Simulation summary

amorphous HfO2 with 6.7 OH/nm², reaction O-H* + Hf(NMe2)4 → O-Hf(NMe2)3* + HNMe2 (Hf(NMe2)4 = tetrakis(dimethylamido)hafnium) at a full inhibitor layer of 1,2-ethanedithiol (bound by ethanedithiol + OH* → C2H5S2* + H2O; 3.3 per nm²), less one molecule per cell,, 1.19 nm² cell / rev-vdW-DF2//r2SCAN+rVV10 (remark: not checked against measurements; one patch of a glass that a learned potential made) / final-state energy with products adsorbed, relative to reactants at infinite separation: -1.24 eV / reaction energy between isolated reactants and isolated products: -1.26 eV